V_N + H near the Si3N4/Si(001) interface, distance from interface 1 into the amorphous Si3N4: 2.1 Å by HISS (remark: one site in one model; one charge is only metastable; includes a wider rearrangement of the stack; its rebonding leaves an atom further out short of a bond; the defect moves or rebonds away from this site; its depth differs with its charge; the same calculation in HSE06 missed its lab check) -> ε(0/-2) − E_VBM, Si 2.34 eV, ε(-1/-2) − E_VBM, Si 1.95 eV
amorphous In-Ga-Zn oxide (In:Ga:Zn = 10:1:1), O atom (neighbours Zn at 1.94 Å (which has 5 O), In at 2.17 Å (6 O), In at 2.18 Å (6 O), In at 2.38 Å (6 O)), defect-free, quenched sample 5, 1 eV broadening, energy scale calibrated to ZnO's measured peak by LAK with a full core hole on r2SCAN geometries (remark: not checked against measurements; a learned potential made the glass) -> σ_peak (O K-edge absorption, 1st of 3 peaks) 0.88 Mb, O K-edge XANES peak height (absolute cross section, 2nd of 3 peaks) 1.04 Mb, σ_peak (O K-edge XAS, peak 3 of 3) 0.70 Mb
a Si vacancy near the interface of SiO2 on 4H-SiC(11-20), 3.8 Å into the 4H-SiC from interface 1, at a site bonded to 4 C by HSE06 (remark: one site in one model; a metastable level; the defect moves or rebonds away from this site; this method missed its lab check) -> position of the +1/-1 charge transition level relative to the valence-band maximum of 4H-SiC 2.10 eV
P solute atom at the [1-10]-axis Σ11 symmetric tilt CSL boundary on the (332) plane of fcc Cu, solute swapped for a Cu atom 0.6 Å from the plane of the boundary, one per 1.20 nm² of boundary area by r2SCAN (remark: this method missed its lab check) -> energy change on moving the solute from a substitutional site in bulk Cu to the segregation site -0.57 eV
Mn/Pt(100), single adatom at a close-packed step by transition-state theory on RPBE with r2SCAN+rVV10's prefactor (remark: the same calculation in r2SCAN+rVV10 missed its lab check on barriers) -> periphery-diffusion hopping rate per path along the foot of the step at 25 °C 2700 s⁻¹, periphery-diffusion hopping rate per path along the foot of the step at 100 °C 190000 s⁻¹, periphery-diffusion hopping rate per path along the foot of the step at 250 °C 2.5e+07 s⁻¹, periphery-diffusion hopping rate per path along the foot of the step at 400 °C 3.8e+08 s⁻¹
zinc-blende InP [F-43m], Si on In's site next to interstitial H, charge 0, C3v symmetry, local vibrational mode: the highest of 7, mainly a stretch of Si-H by HSE06 at r2SCAN's lattice -> harmonic vibrational frequency (64-site supercell, single k-point) 1907 cm⁻¹
monoclinic ZrO2, Ti–vacancy defect pair (TiZr–VO), ground-state structure at each charge state q by DD-r2SCAN (remark: not checked against measurements) -> relaxation volume for q = +2, EF at the VBM -6.2 Å³, Ω_rel for q = +2 with EF at the conduction-band minimum -5.6 Å³, strain derivative of the defect formation energy, dE_f/dε, for biaxial tension in the (001) plane, q = +2, EF at the VBM 136 meV/%, first derivative of the defect formation energy with respect to tensile strain, [100] uniaxial stress, q = +2, Fermi level pinned at the top of the valence band 71 meV/%
4H-SiC [P63mc], Al on Si's site next to Be on Si's site, 4H polytype, charge 0, spin 1/2, on the hexagonal site of Si and the quasi-cubic site of Si, about Cs symmetry, nucleus: Si with 4 C at 1.87 to 1.91 Å, 1.87 Å from the atom with the most spin, mean of 2 alike by DD-PBE0 on HSE06 geometries (remark: the ground state is unsure; may be spin-contaminated) -> net spin within the atom's Voronoi cell 0.002 electrons
Ti2N [P42/mnm, no. 136], interstitial Ar (Ar_i) diffusion, along the fastest direction [001], Ar pressure of 1 bar, assuming a dilute solution and no compound formation by r2SCAN+rVV10 + harmonic transition-state theory on rescaled r2SCAN geometries and vibrations (remark: not checked against measurements; one saddle of the network is mostly a move of host atoms, with an assumed prefactor; in at least one functional the barrier is too small to resolve; rough, as the barrier is comparable to kT) -> log₁₀ of the permeability Φ (atoms m⁻¹ s⁻¹) at 100 °C -92.2, log₁₀ of the permeability Φ (atoms m⁻¹ s⁻¹) at 400 °C -44.5, log₁₀ of the permeability Φ (atoms m⁻¹ s⁻¹) at 800 °C -22.4
TS of the protolysis AlH(CH3)(NH2)(g) + NH3(g) → AlH(NH2)2(g) + CH4(g), on the S = 0 spin surface by ωB97X-D3(BJ) -> Al···C separation in the bond undergoing cleavage 2.17 Å, MBO(Al–C) for the breaking bond 0.60, H···N separation in the bond undergoing cleavage 1.33 Å, MBO(H–N) for the breaking bond 0.41, Al···N separation in the nascent bond 1.92 Å, Mayer's bond order for the nascent aluminum-nitrogen bond 0.69
supported Au_3 cluster on bare NiAl(110), unreacted with the surface by r2SCAN+rVV10 (remark: this method missed its lab check) -> energy of the heaped or upright form relative to the flat-lying form 0.84 eV
amorphous form of Ga2O3, O atom (of a hydroxyl; neighbours Ga at 1.88 Å (which has 4 O), Ga at 1.94 Å (5 O); H at 0.976 Å; 0.98 Å from the defect) at interstitial H (charge +1; as a hydroxyl; nearest metals Ga at 2.4 Å, Ga at 2.5 Å, Ga at 3.0 Å, Ga at 3.1 Å and Ga at 3.2 Å) by r2SCAN ΔSCF (remark: a learned potential made the glass; without the cell's charged background, about 0.2 eV higher per unit of positive charge) -> O 1s core-level binding energy shift relative to the O average in the defect-free film 1.97 eV
InP (F-43m) with 6.25% of the In atoms replaced by Hg (1.2×10²¹ cm⁻³), without spin-orbit coupling, r2SCAN+rVV10 cell size and shape kept as before doping, periodically spaced neutral dopants by TASK on r2SCAN geometries (remark: not checked against measurements) -> EV − EF 0.249 eV, height of the conduction-band minimum (CBM) above the Fermi energy 1.912 eV
In-Ga-O in the amorphous phase (In:Ga at. ratio 3:1), O atom (bonded to 3 In; 2.33 Å from the defect) at interstitial H (charge -1; as H on metal; nearest metals Ga at 1.6 Å, In at 2.3 Å, In at 3.0 Å, Ga at 3.4 Å and In at 3.5 Å) by LAK on r2SCAN geometries (remark: such values missed their lab check; a learned potential made the glass; usually not the lowest form at this charge; includes a lasting rearrangement of the glass) -> ¹⁷O quadrupole coupling constant (C_Q) 5.85 MHz
(0001) surface of ruthenium with every fcc hollow occupied by one hydrogen atom, C atom (in C12H31MoN4, which has no bond to the surface; bonded to 3 H and C; one of 6 alike) of reacted Mo(NtBu)2(NMe2)2 (turned into C12H31MoN4 (with H from the slab, with no bond to the surface)), θ = 0.63 nm⁻² by r2SCAN ΔSCF on r2SCAN+rVV10 geometries (remark: not checked against measurements; other products may be lower) -> initial-state part of the C 1s shift (relative to C bonded to 3 H and C in gaseous Mo(NtBu)2(NMe2)2, after adding the adsorbate-free surface's work function) 1.89 eV
diamond-cubic Ge [Fd-3m], S on Ge's site next to Si on Ge's site, at the measured lattice, charge +1, spin 1/2, about Cs symmetry, nucleus: Si with 1 S at 2.26 Å and 3 Ge at 2.39 to 2.43 Å, part of the defect, 4.2 Å from the atom with the most spin by DD-PBE0 on HSE06 geometries -> net spin within the atom's Voronoi cell 0.021 electrons
gaseous Hf(NMe2)3(O2CH)⁻, doublet, anion of: tris(dimethylamido)(formato)hafnium by ωB97X-D3(BJ) (remark: the ion is at best metastable) -> Hirshfeld charge of the hafnium atom 0.74 e, min. Hirshfeld charge, single NMe2 ligand -0.34 e, most positive Hirshfeld (stockholder) charge on a coordinated N(CH₃)₂ group -0.29 e, Hirshfeld partial charge on the formato ligand -0.80 e, Hirshfeld spin population on the Hf atom 0.07, minimum Hirshfeld spin population on a single dimethylamido ligand 0.00
Be [P63/mmc, no. 194], under (10-10)[-12-10] shear, all other stress components relaxed by r2SCAN -> ε⊥ (normal to the slip plane) at shear strain γ = 14.9% 2.9 %, ε⊥ (normal to the slip plane) at shear strain γ = 16.2% 3.4 %, ε⊥ (normal to the slip plane) at shear strain γ = 17.5% 3.8 %
amorphous In2O3, O atom (bonded to 3 In; to 4 In without the defect; 3.04 Å from the defect) at interstitial H (charge -1; as H on metal; nearest metals In at 1.9 Å, In at 2.1 Å, In at 2.9 Å, In at 3.3 Å and In at 3.4 Å) by r2SCAN (remark: such values missed their lab check; a learned potential made the glass; usually not the lowest form at this charge) -> ¹⁷O quadrupole coupling constant (C_Q) -3.46 MHz, asymmetry ηQ of the quadrupole coupling tensor 0.42
gas-phase dissociative electron attachment e⁻ + TaCl4(SMe) → TaCl3(SMe)⁻ + Cl by CCSD(T)//ωB97X-D3(BJ) (remark: not checked against measurements) -> thermochemical threshold Eth(0 K) 2.11 eV
ZrC [Fm-3m], Li on Zr's site, rich limits set by the pure elements or spontaneous vacancies, ignoring other compounds by PBEsol on r2SCAN geometries (remark: not checked against measurements) -> Li impurity formation energy in the Zr-rich limit, referenced to bulk Li 5.41 eV, Li impurity formation energy in the C-rich limit, referenced to bulk Li 4.44 eV
gaseous AlCl2(OCH2CF3), name: dichloro(2,2,2-trifluoroethoxo)aluminium by binary-encounter-Bethe (BEB) theory on G0W0 levels//ωB97X-D3(BJ) (remark: not checked against measurements) -> σ_ion (total, electron impact, 100 eV) 17.1 Å², σ_ion (total, electron impact, 200 eV) 14.3 Å², σ_ion (total, electron impact, 500 eV) 8.80 Å², σ_ion (total, electron impact, 1000 eV) 5.43 Å²
transition state of the gas-phase ligand exchange SiH3N(CH3)2 + SiH(CH3)3 → SiH4 + Si(CH3)3(N(CH3)2), on the S = 0 spin surface by ωB97X-D3(BJ) -> Si···N separation in the nascent bond 2.04 Å, Mayer's bond order for the nascent silicon-nitrogen bond 0.56
monoclinic HfO2, space group P21/c, with Y on 3.12% and P on 3.12% of cation sites, 0 GPa, Hf30YPO64 quasirandom supercell, single configuration by HSE06 on r2SCAN+rVV10 geometries (remark: not checked against measurements) -> theoretical band gap (counting any defect levels) 5.80 eV
pristine Mo(110) slab, band of the in-plane vibration of H bonded to three Mo (mixed with the up-and-down vibration of H bonded to three Mo; 2 modes per cell) at the reacting site after the step OMe* → H2C=O* + H* (earlier: OMe is adsorbed alone), 1.1 nm² supercell by PBEsol (remark: not checked against measurements; the product may have lower forms) -> absolute IR intensity A per cell (E-field perpendicular to the surface) 0.4 km/mol
cubic Y2O3 [Ia-3, no. 206], Ge–Ge defect pair (GeY–GeY), q = 0, sites: Y (6 O at 2.25–2.33 Å) and Y (6 O at 2.28 Å) by r2SCAN (remark: such values missed their lab check) -> initial-state ΔBE(O 1s) vs. defect-free crystal (single atom at r = 3.5 Å from defect center) -0.51 eV, initial-state ΔBE(O 1s) vs. defect-free crystal (single atom at r = 3.6 Å from defect center) 0.97 eV, initial-state ΔBE(O 1s) vs. defect-free crystal (single atom at r = 3.8 Å from defect center) 0.40 eV, initial-state ΔBE(O 1s) vs. defect-free crystal (single atom at r = 4.4 Å from defect center) -0.74 eV
MoTe2 (2H polytype, P63/mmc) containing 5.4×10²⁰ V atoms per cm³ on 4.17% of its Mo lattice sites, bulk layered host at its undoped r2SCAN+rVV10 lattice constants, regularly spaced neutral dopants, without spin-orbit effects by r2SCAN on r2SCAN+rVV10 geometries (remark: the same calculation in HSE06 missed its lab check) -> optical effective mass m*_opt (undoped host, rigid bands, same hole concentration) 1.25 m₀, unscreened plasma energy of the undoped host in the rigid-band approximation at the same hole concentration 0.774 eV
Mo3Si [Pm-3n, no. 223], interstitial P (P_i) diffusion, p(P2) = 1 bar, dilute-solution approximation, compound formation neglected by r2SCAN+rVV10 + harmonic transition-state theory on rescaled r2SCAN geometries and vibrations (remark: not checked against measurements) -> log₁₀ of the permeability Φ (atoms m⁻¹ s⁻¹) at 100 °C -43.6, log₁₀ of the permeability Φ (atoms m⁻¹ s⁻¹) at 400 °C -16.4, log₁₀ of the permeability Φ (atoms m⁻¹ s⁻¹) at 800 °C -3.7
HCl* → Cl* + H*, NiSi(111), Ni/Si-terminated, 6.9 Cl·nm⁻² pre-adsorbed, 1.16 nm² surface supercell by optB88-vdW//rev-vdW-DF2 (remark: the same calculation in rev-vdW-DF2 missed its lab check on clean surfaces' barriers; the layer rearranges into a higher form than its reference, and a lower one may exist) -> ETS − E(separately adsorbed products) 1.13 eV
HfZrO4 [Pc], Al on Zr's site next to W on Hf's site, polar orthorhombic phase, Hf and Zr in alternate (001) planes, charge -3, spin 1, about C1 symmetry, nucleus: O with 1 Hf at 2.03 Å, 1 Zr at 2.08 Å and 1 W at 2.10 Å, 2.1 Å from the atom with the most spin by HSE06 -> ¹⁷O isotropic hyperfine coupling constant 3.22 MHz, ¹⁷O dipolar hyperfine coupling T (A∥ = a_iso + 2T) 2.40 MHz, net spin within the atom's Voronoi cell 0.072 electrons, atomic s spin population ρs (PAW sphere) -0.001 electrons, integrated p spin density inside the atomic PAW sphere 0.013 electrons
rutile TiO2, Mg–Mg defect pair (MgTi–MgTi), charge -1, spin 1/2, about C1 symmetry, nucleus: Ti with 6 O at 1.73 to 2.14 Å, 3.98 Å from the atom with the most spin by r2SCAN on HSE06 geometries (remark: this charge is never the stable one; in a test radical the isotropic part was over 25% off the all-electron value) -> ⁴⁷Ti isotropic hyperfine coupling constant -1.41 MHz, ⁴⁷Ti anisotropic hyperfine coupling b (A∥ = a + 2b) -0.31 MHz
gaseous Mn(CF3)(CO)4, name: tetracarbonyl(trifluoromethyl)manganese by B2GP-PLYP-D3(BJ)//ωB97X-D3(BJ) (remark: not checked against measurements; a ground state's spin is unsure) -> IP_ad 9.47 eV